hybrid DFT (HSE06) run on Sr4Ta2O9 (P-3m1) finished: calculated minimum direct band gap = 5.04 eV, density = 6.21 g/cm^3
HSEsol run on cubic TlNaCs2F6 (Fm-3m, No. 225) finished: calculated minimum direct band gap = 5.79 eV, calculated fundamental gap including spin–orbit effects = 5.76 eV, density = 5.66 g/cm^3, decomposition energy ΔEd (compound minus competing phases) = -33 meV/atom
DFT (PBE) run on trigonal Gd2CCl2 (P-3m1, No. 164) finished: calculated minimum direct band gap = 0.56 eV
hybrid DFT (HSE06) run on tetragonal TiLiF4 (I41md, No. 109) finished: calculated minimum direct band gap = 2.96 eV